Relaxed structures from a DFT study of the reaction Ti(CH3)Cl3* → Ti(CH3)Cl2* + Cl* on Si-terminated C54-TiSi2(111) precovered with 3.7 N(CH3)2 per nm²

They can include metastable forms and reference structures, such as a clean host or a free molecule. Learned potentials proposed many of the starting structures, and made any amorphous part.

A slab (C10H30N5Si48Ti24), relaxed in rev-vdW-DF2 with the first 30 atoms held:
117
Lattice="11.8869 0 0 -3.2621 11.4608 0 0 0 25" pbc="T T F"
Si 0.07 2.651 6
Si 6.014 2.651 6
Si 2.945 6.471 6
Si 8.889 6.471 6
Si -0.123 10.292 6
Si 5.82 10.292 6
Si 3.042 1.896 6.934
Si 8.986 1.896 6.934
Si -0.026 5.716 6.934
Si 5.917 5.716 6.934
Si 2.849 9.536 6.934
Si 8.792 9.536 6.934
Ti 5.072 0.384 7.256
Ti 11.016 0.384 7.256
Ti 2.004 4.204 7.256
Ti 7.947 4.204 7.256
Ti -1.065 8.024 7.256
Ti 4.879 8.024 7.256
Ti -0.968 3.448 8.19
Ti 4.975 3.448 8.19
Ti 1.907 7.269 8.19
Ti 7.85 7.269 8.19
Ti -1.162 11.089 8.19
Ti 4.782 11.089 8.19
Si 1.062 1.936 8.512
Si 7.005 1.936 8.512
Si 3.937 5.757 8.512
Si 9.88 5.757 8.512
Si 0.868 9.577 8.512
Si 6.812 9.577 8.512
Si 3.993 1.205 9.441
Si 9.932 1.213 9.435
Si -2.151 8.845 9.441
Si 3.787 8.837 9.44
Si 0.911 5.014 9.453
Si 6.858 5.032 9.45
Si 2.918 3.454 9.734
Si 8.86 3.467 9.747
Si -0.141 7.261 9.694
Si 5.793 7.281 9.731
Si 2.725 11.099 9.696
Si 8.659 11.098 9.73
Si -0.231 10.327 10.538
Si -0.033 2.739 10.576
Si 5.94 2.749 10.597
Si 2.829 6.542 10.57
Si 8.763 6.496 10.574
Si 5.718 10.354 10.557
Ti 1.998 1.159 11.119
Ti 7.955 1.188 11.091
Ti 4.851 5.022 11.118
Ti 1.789 8.824 11.08
Ti 7.739 8.79 11.083
Ti -1.094 5.025 11.165
Ti -1.153 8.024 11.844
Ti 4.983 0.363 11.893
Ti 10.91 0.363 12.011
Ti 1.931 4.185 12.016
Ti 7.832 4.239 12.004
Ti 4.745 8.025 11.976
Si 3.997 2.683 12.128
Si -2.254 10.295 12.114
Si 3.771 10.367 12.141
Si 9.896 2.726 12.181
Si 0.874 6.546 12.17
Si 6.831 6.54 12.191
Si 6.401 2.191 12.932
Si 0.347 2.316 12.917
Si 3.212 6.172 12.933
Si 6.119 9.917 12.892
Si 0.036 10.222 12.909
Si 9.126 6.408 13.137
N 1.141 3.418 14.116
N 3.83 7.46 14.068
H 1.996 8.542 14.078
N 6.986 10.899 14.136
N 6.911 3.409 14.177
H 4.978 4.282 14.327
H -0.498 4.76 14.267
H 8.584 0.682 14.437
H 8.503 9.423 14.373
H 2.698 2.013 14.491
H 8.892 2.767 14.555
H 5.64 6.505 14.57
H -0.554 7.36 14.626
C 2.836 8.312 14.744
C 0.291 4.331 14.897
N 9.352 6.678 14.877
C 8.018 10.226 14.945
C 9.416 0.263 15.013
C 2.116 2.779 15.022
C 5.769 3.888 14.979
C 4.875 7.126 15.043
H 3.308 9.265 15.043
C 8.015 3.117 15.107
H 0.908 5.153 15.301
H -3.096 10.953 15.251
H 10.018 1.084 15.44
H 2.812 3.543 15.41
C -1.347 7.342 15.39
H 5.358 8.056 15.392
H 7.431 6.096 15.455
H 5.347 3.062 15.583
H 8.302 4.039 15.632
H 2.447 7.806 15.648
H -0.181 3.797 15.745
H 6.097 4.674 15.674
H -1.549 8.392 15.688
H 5.741 11.123 15.848
H 1.598 2.308 15.88
H 7.721 2.363 15.864
H 4.454 6.594 15.921
C 8.318 6.573 15.881
H 7.564 9.789 15.855
H -0.961 6.811 16.283
H 8.017 7.568 16.268
H 8.661 5.978 16.752
